Within r2SCAN, LaVOTe2 in C2/m, No. 12 is found to have a DOS at EF of 0.38 per eV per atom.
Within r2SCAN+rVV10, Sr4GaP4 in P42/nmc is found to have a DOS at EF of 0.57 per eV per atom.
TbCu2In in Fm-3m was studied in r2SCAN, where its DOS at EF equals 0.32 per eV per atom.
BaAu3Al in Immm was studied in r2SCAN, where its DOS at EF equals 0.37 per eV per atom.